First-principles data

| Formula | Space group | System | Method | Remark | Result |
|---|---|---|---|---|---|
| BaMn2NP | Cmcm | at 10 GPa | DFT (PBEsol) | not the ground state | longest distance from N to its first shell of neighbours 1.784 Å; change in volume -6.675 % |
| tetragonal VRhPtPd | P4mm | - | PET-OMat-S (machine-learned potential) | - | volume 14.5 Å³/atom |
| Zr4Pt4SnGeSi2 | Pm | -2.4% uniaxial strain along [001] | DFT (r2SCAN) | doubtful | electron effective mass 1.16 m_e |
| tetragonal Fe7Pt2Ni5 | P4/mmm | - | PET-OMat-S (machine-learned potential) | - | elastic constant C44 117.3 GPa; Poisson's ratio (Hill average) 0.260; longitudinal speed of sound in a polycrystal 5.163 km/s; transverse speed of sound in a polycrystal 2.942 km/s; elastic Debye temperature 424.2 K |
| hexagonal K2UF6 | P-62m | - | BEEF-vdW | - | formation energy -3.48 eV/atom |
| rhombohedral InAl4PAs4 | R3m | - | DFT (PBEsol) | - | calculated smallest direct gap 1.028 eV |
| PbSrPBr | R3m | - | RPA@r²SCAN | - | formation energy -1.29 eV/atom |
| Co2Pd2Cu | I4mm | - | PET-OMat-S (machine-learned potential) | - | formation energy 0.02 eV/atom |